Simulation summary

hafnium titanate [P2_12_12, #18] | r²SCAN+rVV10 | shear modulus μ 90 GPa | E-modulus 239 GPa
In3O2Y9 [P-3m1, #164] | r2SCAN | shear modulus μ 42 GPa | E-modulus 105 GPa
HfO12W4 [I4/mmm, #139] | r²SCAN+U | shear modulus μ 107 GPa | E-modulus 267 GPa
O4SnV [I4_1md, #109] | r²SCAN+U | shear modulus μ 103 GPa | E-modulus 266 GPa
As7C8SiTa16 [P-6m2, #187] | r2SCAN | shear modulus μ 140 GPa | E-modulus 349 GPa
BaCaS2 [P4/mmm] | r2SCAN | shear modulus μ 31 GPa | E-modulus 77 GPa
BaCaSn2 [Amm2] | r2SCAN | shear modulus μ 19 GPa | E-modulus 48 GPa
CdMgMnO12Ti4Zn [P1, #1] | r²SCAN+U | shear modulus μ 69 GPa | E-modulus 184 GPa
Mg4Al3Os(HPO4)4(PO4)4·8H2O [P1, #1] | r2SCAN | shear modulus μ 31 GPa | E-modulus 75 GPa
NaO6SrTa2 [Cmmm, #65] | r²SCAN+rVV10 | shear modulus μ 107 GPa | E-modulus 266 GPa
Cu4La3Sn4 [Immm, #71] | r2SCAN | shear modulus μ 46 GPa | E-modulus 116 GPa
Al2SeTe2 [Cc, #9] | r²SCAN+rVV10 | shear modulus μ 20 GPa | E-modulus 48 GPa
Ta3W2 [I4/mmm] | PBEsol | shear modulus μ 72 GPa | E-modulus 198 GPa [experimental value: Ta0.6W0.4 (alloy, Im-3m): Young's modulus 290 GPa (polycrystal, powder metallurgy, read from smoothed curve)]
CeLi2P2 [P-3m1, #164] | r2SCAN | shear modulus μ 37 GPa | E-modulus 92 GPa
Ir2O6Y [P-31m, #162] | r2SCAN | shear modulus μ 56 GPa | E-modulus 152 GPa
Ag2CdGa2S8Zn3 [P1, #1] | r²SCAN+rVV10 | shear modulus μ 25 GPa | E-modulus 66 GPa
HgSnS [P21/m] | r²SCAN+rVV10 | shear modulus μ 8 GPa | E-modulus 20 GPa
Cl6RbU [R-3, #148] | r²SCAN+rVV10 | shear modulus μ 8 GPa | E-modulus 20 GPa
AgO6TeV [P-31c, #163] | r²SCAN+U | shear modulus μ 28 GPa | E-modulus 75 GPa
cadmium tin nitride [Pmc2_1, #26] | r2SCAN | shear modulus μ 50 GPa | E-modulus 132 GPa
Ga3N4Sc [Cm, #8] | r2SCAN | shear modulus μ 80 GPa | E-modulus 208 GPa
Ga8BiAs7 [F-43m] | r²SCAN+rVV10 | shear modulus μ 43 GPa | E-modulus 108 GPa
TaNi5 [C2/m] | r²SCAN+rVV10 | shear modulus μ 97 GPa | E-modulus 256 GPa
Cu3Ti [Pmmn, #59] | r2SCAN | shear modulus μ 58 GPa | E-modulus 155 GPa